We ran RPBE ΔSCF on r2SCAN+rVV10 geometries on an O atom (in ClMoO2; bonded to Mo; accepting 2 H bonds from N; one of 2 alike) of the adsorbed product of the step N-H* + MoO2Cl2 → N-MoO2Cl* + HCl on NH/TiN(111) (1 ML, bulk-continuation N sites) (at a coverage of 1.08/nm²) (remark: not checked against measurements; an idealized termination; the product may have lower forms) and found that its O 1s BE shift (after adding the work function of the surface without adsorbates, reference: O attached to Mo in MoO2Cl2 vapor) is -5.68 eV.
We ran r2SCAN+rVV10 + transition-state theory with a kT/h prefactor on near-interface Si dangling bond (back bonds: 2 N, 1 O) in Si4O5N2 on Si(001) (1.9 Å into the amorphous Si4O5N2 from interface 1, total charge 0, reaction: Si• + NH3 → Si-NH2 + H) (remark: one path at one site in one model; the bonds that change differ from those named; the released atom ends up bonded, not free; not checked against measurements) and found that its decadic logarithm of the ZPVE-corrected rate constant of the reverse reaction in s⁻¹ at 125 °C is -0.5 and its decadic logarithm of the ZPVE-corrected rate constant of the reverse reaction in s⁻¹ at 400 °C is 5.2.
When CH2CHCHCH2* → CH2CHCCH2* + H* on Ir(111) is calculated with rev-vdW-DF2 (remark: this method missed its lab check), the forward barrier Ea,fwd, referenced to the adsorbed reactant is 0.27 eV and the transition-state level on the energy profile, with the gas-phase reactant as zero is -2.16 eV.
We ran optB88-vdW//rev-vdW-DF2 on HCOOH adsorbed on Ru(0001) (remark: the same calculation in rev-vdW-DF2 missed its lab check on binding energies) and found that its harmonic ΔG_ads at 200 °C, 10 Pa is 0.34 eV, its harmonic ΔG_ads at 300 °C, 10 Pa is 0.59 eV and its harmonic ΔG_ads at 400 °C, 10 Pa is 0.83 eV.
We ran r2SCAN-D4//ωB97X-D3(BJ) on the gas-phase dissociative electron attachment e⁻ + AlMe2(SH) → AlMe(SH)⁻ + CH3 (remark: not checked against measurements) and found that its thermodynamic threshold energy at 0 K is 1.99 eV.
When the tellurium-carbon pair (TeSi–CSi) in c-silicon (charge 0, atom: Te with 3 Si at 2.58 Å and 1 C at 3.06 Å, part of the defect) is calculated with PBEsol ΔSCF on r2SCAN geometries (remark: such values missed their lab check, which had only other elements; one k-point can split like atoms by about 0.3 eV), the Te 3d XPS chemical shift vs. Te on the Si site (q = +2) is -1.23 eV.
We ran B2GP-PLYP-D3(BJ)//ωB97X-D3(BJ) on the gas-phase dissociation BiMe2 → BiMe + CH3 (remark: not checked against measurements) and found that its ΔE_diss(0 K) is 1.73 eV.
We ran r²SCAN on Si migration by the interstitial mechanism in HfO2 (space group Pca21) (path: the lowest for long-range travel along one line, charge +4) (remark: a rival form or path lies close; not checked against measurements) and found that its minimum eigenvalue of ΔPij = Pij(saddle) − ⟨Pij(ground state)⟩, averaged over orientations, P being the elastic dipole tensor (positive for expansion) is -19.1 eV, its intermediate principal component of the activation elastic dipole, saddle point minus orientation-averaged ground state (positive if it expands the crystal) is -5.0 eV and its largest principal value of the saddle-point elastic dipole tensor relative to the orientationally averaged ground-state dipole tensor (positive for lattice expansion) is 12.3 eV.